Calculated properties

HfZrCoSi₂ (hafnium zirconium cobalt silicide) [C2/m, #12]; TPSS; DOS near EF (about ±0.4 eV): 0.610 states/eV per atom
V₇PbAl₄C₄ (vanadium lead aluminum carbide) [Cm, #8], pair in the close arrangement; HSE06 hybrid DFT; DOS near EF (about ±0.4 eV): 0.362 states/eV per atom
Y₂Ir₄GaGe₃ (yttrium iridium gallium germanide) [P-4m2, #115]; HSE06 hybrid DFT; DOS near EF (about ±0.4 eV): 0.425 states/eV per atom
TiV₂Se₆ (titanium vanadium selenide), substitutional Fe impurity at the vanadium site (Fe_V) in a sheet, 1 out of 6; DFT (PBEsol); DOS near EF (about ±0.4 eV): 0.455 states/eV per atom; spin polarization ratio near the Fermi energy: 5.41 %; total spin moment per cell: 2.164 Bohr magnetons; max. atomic spin moment ms: 0.576 Bohr magnetons